First-principles data

At the r²SCAN level, an O atom (bonded to 1 In and 2 Ga; 2.87 Å from the defect) at an O vacancy holding one H (charge +1; as H on metal; the missing O was bonded to 4 In; nearest metals In at 2.2 Å, In at 2.3 Å, In at 2.5 Å, In at 2.5 Å and Ga at 3.5 Å) in low-density non-crystalline InGaZnO$_{4}$ (mass density 5.53 g/cm³) (remark: not checked against measurements; a learned potential made the glass; without the cell's charged background, about 0.2 eV higher per unit of positive charge; with the core hole its sign may differ) shows a ΔE$_{B}$(O 1s, initial state) with respect to the pristine-film O average of 0.85 eV and an initial-state contribution to the O 1s binding energy shift, referenced to the same atom with no defect present of 0.15 eV.